First-principles data

With r2SCAN meta-GGA, we obtain for Pb on the Zn site (Pb_{Zn}) in zinc monoselenide (ZnSe) a N_unpaired (q = +2) of 0.0, a N_unpaired (q = +1) of 1, a N_unpaired (q = 0) of 0.0 and an on-site magnetic moment of Pb in the +1 charge state, integrated over the PAW sphere of 0.11 Bohr magnetons.

Calculations on heavily selenium-doped BAs (F-43m, 2.3×10²¹ dopant atoms/cm³ on 6.25% of the arsenic sites) (periodically repeated neutral dopants, lattice constants fixed at the undoped r2SCAN values, no SOC) with HSE06 on r²SCAN geometries (remark: not checked against measurements) yield a Fermi level referenced to the CBM in the charged, jellium-compensated undoped cell with as many conduction electrons of 0.459 eV.

Calculations on AlH(iPr-amd) adsorbed on Al/Cu-terminated θ-CuAl2(101) (iPr-amd: N,N'-diisopropylacetamidinate) with rev-vdW-DF2 yield a q_Bader(ads) of 0.21 e, a ΔWF on adsorption, 1.88 nm² per adsorbate of -0.89 eV and a highest harmonic vibrational frequency of the adsorbate of 3093 1/cm.

With LDA on PBEsol geometries, we obtain for random substitution of silicon by chlorine in titanium disilicide (TiSi₂) (Fddd) (9% of Si sites, equivalent to 6.2 per 100 total lattice sites) a g(EF), electronic density of states per atom at the Fermi level of 0.36 states/(eV atom).